Computed values

beta-Si3N4 (No. 176), nitrogen–silicon divacancy, charge +1, spin 1, on the N site with 3 Si at a mean 1.73 Å, about C1 symmetry, nucleus: N with 3 Si at 1.70 to 1.74 Å, 4.83 Å from the atom with the most spin, mean of 2 alike; PBEsol on HSE06 geometries; isotropic ¹⁴N hyperfine coupling a 2.31 MHz; axial ¹⁴N hyperfine coupling b (A∥ = a + 2b) 1.42 MHz; quadrupole coupling eQVzz/h of ¹⁴N -1.97 MHz; net spin on the atom (in its Voronoi cell) 0.053 electrons
wurtzite GaN (No. 186), gallium on the nitrogen site, charge +2, spin 1, about C3v symmetry, nucleus: N with 4 Ga at 1.92 to 1.96 Å, 3.3 Å from the atom with the most spin, mean of 3 alike; HSE06; isotropic ¹⁴N hyperfine coupling a 3.49 MHz; axial ¹⁴N hyperfine coupling b (A∥ = a + 2b) 1.04 MHz; quadrupole coupling eQVzz/h of ¹⁴N -0.47 MHz; field-gradient asymmetry η 0.73; net spin on the atom (in its Voronoi cell) 0.036 electrons; net s spin on the atom (in its PAW sphere) 0.003 electrons
sinoite (Si2N2O), complex formed by a nitrogen monovacancy and interstitial hydrogen, charge -1, spin 1/2, about C1 symmetry, nucleus: N with 3 Si at 1.71 to 1.81 Å, 1.81 Å from the atom with the most spin; DD-PBE0 on HSE06 geometries (remark: this charge is never the stable one); isotropic ¹⁴N hyperfine coupling a 38.5 MHz; axial ¹⁴N hyperfine coupling b (A∥ = a + 2b) 2.27 MHz; quadrupole coupling eQVzz/h of ¹⁴N -2.25 MHz; net spin on the atom (in its Voronoi cell) 0.060 electrons
wurtzite AlN, nitrogen monovacancy, charge +2, spin 1/2, about C3v symmetry, nucleus: N with 4 Al at 1.82 to 1.93 Å, 3.17 Å from the atom with the most spin, mean of 3 alike; r²SCAN on HSE06 geometries (remark: in a test radical the isotropic part was over 25% off the all-electron value); isotropic ¹⁴N hyperfine coupling a 2.83 MHz; axial ¹⁴N hyperfine coupling b (A∥ = a + 2b) 1.03 MHz